We ran r2SCAN meta-GGA on KPtSi3 (I4mm) and found that its energy above the lowest-energy combination of other phases is 107 meV/atom and its electronic density of states at the Fermi level N(E_F) is 0.41 per eV per atom.
When LiCuO2 (Fd-3m) is calculated with r²SCAN+rVV10, the energy above the lowest-energy combination of other phases is 18 meV/atom.